Computed values

With PBE0-D3(BJ), we obtain for the gas-phase reaction IrCl3 + NH3 → IrCl2(NH2) + HCl (remark: not checked against measurements; the products need a change of spin; the barrier from the reactants' complex may be much higher) an enthalpy of activation at 298 K (one step, relative to separated reactants) of 4.0 kJ mol⁻¹ and a ΔS‡ (298 K, 1 bar), one step, relative to separated reactants of -143 J/(mol K).

With CCSD(T)//PBE0-D3(BJ), we obtain for the gas-phase reaction AsH2(nPr) → AsH + C3H8 (remark: not checked against measurements; the products need a change of spin) a ΔH‡ (298 K), one step of 202.5 kJ mol⁻¹.

With r2SCAN-D4//PBE0-D3(BJ), we obtain for the gas-phase reaction Ta(NtBu)(NEtMe)3 + HF → Ta(NtBu)F(NEtMe)2 + HNEtMe (remark: not checked against measurements; the reactants first form a complex; the barrier from the reactants' complex may be much higher) an enthalpy of activation at 298 K (one step, relative to separated reactants) of -45.1 kJ mol⁻¹.

Calculations on the gas-phase reaction HfCl4 + H2O2 → Hf(OOH)Cl3 + HCl with r2SCAN-D4//ωB97X-D3(BJ) (remark: the same calculation in ωB97M-V missed its lab check on activation energies; the saddle lies below the separated products) yield a singlet TS enthalpy relative to isolated reactants (T = 298 K) of -19.0 kJ mol⁻¹.